Calculated properties

At the HSE level, Cd2Si2SbPAs2 (C2) shows a calculated energy band gap of 1.34 eV.

According to PET-OMat-S (machine-learned potential), Cs2NiBrCl5 (I4mm) has a Hill shear modulus of 4.17 GPa, a modulus of elasticity (Hill average) of 11.13 GPa, a C11 of 18.87 GPa, a C12 of 6.13 GPa, a C13 of 8.44 GPa and a C33 of 17.29 GPa.

At the PBEsol+D3 level, BeZn3Te4 (P3m1) shows a calculated maximum gap around the Fermi energy of 1.516 eV and a calculated E_LUMO − E_HOMO of 1.516 eV.

According to HSE, Cu2AlBSe4 (I-4) has a cell length a of 5.465 Å, a c of 10.39 Å, a ρ of 5.143 g cm⁻³, a ⟨d_NN⟩ of 2.207 Å and a minimum interatomic distance of 2.077 Å.

According to HSE, the (100) surface of CuSbSe (Pmn21) (3.8 Å film) (remark: doubtful: this k-mesh is coarse for a metal) has an ionization potential of 5.00 eV.

According to GGA-PBEsol, a Be_Mg center in beta-NaFeO2-type MgSiN2 (1 in every 8 substituted) (remark: doubtful: the cell isn't fully relaxed) has a ΔE_sub of 0.49 eV.

According to r²SCAN, a Hf_Mn center in MnCo2Al4 (R-3m) (1 in every 6 substituted) has a cell length a of 4.098 Å, a c of 19.48 Å, a mean distance between the dopant and its 14 nearest neighbours of 2.734 Å and a relative change in mean atomic volume of 1.970 %.

According to r²SCAN, ZrPdHg2 (P4/mmm) has a density of states N(E) averaged over approximately E_F ± 0.4 eV of 0.830 states/eV per atom.

According to vdW-DF-C09, Cu2Al4AsPSe4 (C222) has a ΔH_f of -0.55 eV/atom.

At the r²SCAN level, a neutral Ga vacancy (next to 4 P) in Ga5AlN3P3 (Cm) (36-atom cell) shows an average outward movement of the atoms coordinating the defect site of -0.383 Å and a maximum host-atom displacement Δr_max of 0.816 Å.

At the Stillinger-Weber (force field) level, CdHg4STe4 (Imm2) shows a bulk modulus B_0 of 46 GPa.

According to GGA-PBEsol, the (1 0 0) face of LaPd2SbP (P4/nmm) (8.9 Å thick) has a work function of 4.17 eV.

According to LDA, the (110) surface of Mn2RuSn (F-43m) (4.3 Å film) has a net magnetic moment μ of 1.81 μB/atom.

At the GGA-PBEsol level, Zr4WGe3 (I4/mcm) shows an elastic Debye temperature θ_D of 378.8 K.

According to GGA-PBEsol, YbGa (Pm-3m) has a Hill shear modulus of 32.02 GPa, a modulus of elasticity (Hill average) of 78.23 GPa, a C44 of 54.16 GPa, a v_t (polycrystal) of 1.859 km/s and an elastic Debye temperature θ_D of 219.4 K.

According to PBE0, Mg2GeO4 (Pnma) has a calculated energy band gap of 6.18 eV. As measured, Mg2GeO4 (spinel, Fd-3m) has an optical gap of 5.1 eV (film, spectroscopic ellipsometry).

According to revTPSS, Ga4NbVP2O16 (I-4) (remark: doubtful: it includes the strain energy of another functional's geometry) has a ΔH_f of -2.08 eV/atom.

According to r²SCAN, a Mg_Sc center in Sc2Mn3Al (R-3m) (1 in every 8 substituted) has a cell length a of 4.859 Å, a c of 12.71 Å, a mean distance between the dopant and its 16 nearest neighbours of 2.944 Å and a relative change in mean atomic volume of -0.559 %.

At the B3PW91 level, AlO (I4/mmm) shows a volume of 12.8 A^3/atom.

According to HSE, double perovskite Ca2MgWO6 has a minimum interatomic distance of 1.910 Å.

At the HSEsol+SOC level, the (110) surface of Ti2NbRh3 (P4/mmm) (4.1 Å film) (remark: doubtful: it includes the strain energy of another functional's geometry) shows an E_surf of 2.33 J/m^2.

According to HISS+SOC, the (100) surface of KPdH (Cmcm) (5.4 Å film) has an ionization potential of 3.53 eV.

According to GGA-PBEsol, a neutral H_i center in CaRuO4 (I41/amd) (48 atoms/cell) has a cell spin magnetic moment of 1 Bohr magnetons and a maximum site-projected spin moment of 0.804 Bohr magnetons.

According to HSEsol, Mg3Al2Se6 (R3) has a calculated maximum gap around the Fermi energy of 3.031 eV and a calculated E_LUMO − E_HOMO of 3.031 eV.

At the r²SCAN level, a Si_Ga center in In2GaP2As (I-4m2) (1 in every 5 substituted) shows a calculated maximum gap around the Fermi energy of 0.775 eV and a calculated E_LUMO − E_HOMO of 0.000 eV.

According to optPBE-vdW, the (001) surface of Ni8Al (I4/mmm) (7.0 Å film) has a work function of 5.04 eV.

At the HSE level, Mo substituting for Ga in Ga2S2Te (I41md) (1 in 16) shows a cell length a of 7.185 Å, a c of 10.32 Å and a relative change in mean atomic volume of 1.044 %.

According to r²SCAN, a Cd_Zn center in Ag2Zn2TeO6 (C2/m) (1 in every 8 substituted) has a cell length a of 5.384 Å, a lattice parameter b of 9.264 Å, a c of 6.279 Å, a mean distance between the dopant and its 6 nearest neighbours of 2.267 Å and a relative change in mean atomic volume of 1.730 %.

At the BEEF-vdW level, the (1 0 0) face of Pd3Te2 (Cmcm) (5.8 Å thick) shows a calculated energy band gap of 0.00 eV.

According to HISS, Ca substituting for Pt in PtTe (R-3m) (7.14% Ca) has a density of states N(E) averaged over approximately E_F ± 0.4 eV of 0.402 states/eV per atom.

At the GGA-PBEsol level, the (0 0 1) face of Mg3Zr4 (I4/mmm) (16.9 Å thick) shows a work function of 3.50 eV.

According to GGA-PBEsol, the (11-20) face of KRhF6 (R-3) (7.5 Å thick) has a net magnetic moment μ of 0.25 μB/atom.